According to r²SCAN+rVV10, a substrate-free ZrO2 film with a thickness of 6 cation layers, cut parallel to the (001) plane of the polar Pca21 crystal (c as the polar axis, 1×2 supercell of area 53 Å², positive and negative faces capped with 2 OH⁻ and 2 H⁺ respectively, 1 Zr replaced by Sn in the cation layer nearest the positive face) (remark: this method missed its lab check) has a segregation energy from the film's middle (negative if favorable) of -0.498 eV per Sn.